Calculated properties

Within DD-RSH-CAM, a Pb substitutional on Mo (Pb_{Mo}) in rhombohedral MoS2 (remark: spin-orbit coupling matters here, and is left out) is found to have a transition level above valence band (0/-1) of 0.29 eV, a transition level below conduction band (0/-1) of 1.03 eV, a transition level above valence band (-1/-2) of 0.76 eV and a transition level below conduction band (-1/-2) of 0.56 eV.
A Co substitutional on Ti (Co_{Ti}) in anatase TiO2 (total magnetic moment 3 μB for q = +2 and 2 μB for q = +1, metastable configuration at q = +1) was studied in HSE06 (remark: the same atoms are lower as another defect; the spin is unsure; the host itself traps this carrier about as well), where its transition level above valence band (+2/+1) equals 0.86 eV and its transition level below conduction band (+2/+1) equals 2.82 eV.
Ta on Sc's site in cubic Sc2O3 in Ia-3 (on the 24d site with 6 O neighbours at a mean 2.12 Å) was studied in G0W0@r²SCAN + r²SCAN relaxation energies (remark: spin-orbit coupling matters here, and is left out; less sure for a partly filled d or f shell; the host's gap may be too narrow; not converged with the cell's size; not checked against measurements), where its transition level above valence band (0/-1) equals 5.42 eV.
An In substitutional on Zn (In_{Zn}) in Mg1 Se8 Zn7 in F-43m (ordered alloy, Wyckoff position 4b, coordinated by 4 Se at an average distance of 2.47 Å) was studied in DD-RSH-CAM (remark: a lower state may be missing; a charge may not be stable; this method missed its lab check), where its transition level above valence band (+1/0) equals 3.08 eV, its transition level below conduction band (+1/0) equals 0.12 eV, its transition level above valence band (0/-1) equals 3.10 eV and its transition level below conduction band (0/-1) equals 0.10 eV.